[DFT-r2SCAN] interstitial Au in amorphous TiB2, initial guess: largest voids, structure relaxed, mean across sites (remark: a learned potential made the glass): Bader charge of Au (at rest) = -0.65 e, Bader volume of Au (at rest) = 18.6 Å³, magnetic moment of Au (at rest) = 0 μB, distance from Au to its nearest atom (at rest) = 2.22 Å
[DFT-r2SCAN] interstitial Au in a-SiCN:H with 39 at.% H, q = +3, average of the lowest-energy sites of the cells (remark: the glass is a bond-switching model; charge or spin leaves the guest in some cells): Bader charge of Au = 0.15 e, net spin moment = 0.5 μB
[DFT-r2SCAN] tetragonal Al3Ru2 (I4/mmm), vacancy-mediated Au diffusion, starting from Au_Al + V_Al, lowest-energy pair with Au moved to the Ru site: Bader charge of Au (in the lowest state) = -1.67 e, magnetic moment of Au (in the lowest state) = 0.01 μB, relaxation volume (in the lowest state) = -1.9 Å³, shortest Au-Al distance (in the lowest state) = 2.59 Å, shortest Au-Ru distance (in the lowest state) = 2.73 Å
[DFT-r2SCAN] Au_Ta substitutional defect in amorphous Ta39Al14N47, site average (remark: a learned potential made the glass): Bader charge of Au = -0.83 e, Bader volume of Au = 21.9 Å³, magnetic moment of Au = 0 μB, distance from Au to its nearest atom = 2.23 Å
[DFT-r2SCAN] hexagonal ruthenium (P63/mmc), cleavage along a (0001) plane doped with Au at Ru sites, 1 Au per 4 primitive in-plane unit cells (planar density 3.95 × 10¹⁴ cm⁻²), electrically neutral cell, cleaved between layers initially 2.13 Å apart, Au on the relaxed fracture surface: Bader charge of Au = -0.47 e, shortest Au-Ru distance = 2.722 Å, height of Au above the outermost host atom = 0.31 Å
[DFT-r2SCAN] cubic TiRu (Pm-3m), Au_Ru: Bader charge of Au = -1.56 e, magnetic moment of Au = 0 μB, relaxation volume = 3.9 Å³, shortest Au-Ti distance = 2.72 Å, shortest Au-Ru distance = 3.06 Å